Compound & Space group & Case & Theory & Remark & Result \\
\hline
In15IrSi8O40 & P2 & - & an optimally tuned hybrid (PBE-based) & - & tuned short-range exact-exchange mixing parameter 25.0 %; mean-square spread of the Wannier orbital chosen for optimal tuning 2.77 Å² \\
Zn4HfS6 & P2/m & - & r²SCAN+rVV10 & - & total magnetic moment per atom 0.00 μ_B/atom \\
(103)-oriented TiTa2C3 surface & Immm & - & DFT (r2SCAN) & - & WF 3.55 eV \\
Fe28Ga5Te8 & P4/m & - & DFT (r2SCAN) & - & ΔEf 0.00 eV/atom \\
NiPd3Si4 & C2/m & - & DFT (r2SCAN) & - & volume 14.4 Å^3/atom \\
Mg4Rh7As6 & Im-3m & (211) surface & DFT (r2SCAN) & - & WF 4.20 eV \\
(11-1)-oriented Ru2O5 surface & C2/c & - & DFT (r2SCAN) & - & WF 6.64 eV \\
W8Al & I4/mmm & isolated Cu solute atom & DFT (r2SCAN) & - & enthalpy of solution of Cu 0.80 eV; enthalpy of solution of Cu at saturation 0.99 eV; Cu impurity relaxation volume Ω_rel -2.9 Å^3; change in heat of solution ΔH_sol on going from the elemental reference to saturation 0.19 eV \\
La4IrO7 & C2/m & - & DFT (r2SCAN) & - & ΔEf -3.15 eV/atom \\
CoPd7 & I4/mmm & (112) surface & RPBE & - & γ_surf 1.28 J/m² \\
(230)-oriented wurtz-stannite Ag2CdGeS4 surface & - & - & r²SCAN+rVV10 & perhaps lowered by a distortion & γ_surf 0.43 J/m² \\
GeSiSe3 & P21/c & (100) surface & r²SCAN+D4 & - & γ_surf 0.11 J/m² \\
(210)-oriented Hf3Re2N surface & P4_132 & - & DFT (r2SCAN) & - & γ_surf 2.50 J/m² \\
(100)-oriented Nb9O surface & Im-3m & - & DFT (r2SCAN) & - & γ_surf 2.39 J/m² \\
KLaF4 & P-6 & - & hybrid DFT (HSE06) & - & calculated smallest direct gap 9.29 eV \\
KMgP & P4/nmm & substitutional Si impurity at the P site & DFT (r2SCAN) & - & acceptor emission bandwidth at RT 0.33 eV; total Huang-Rhys (HR) factor of the defect centre 9.9 \\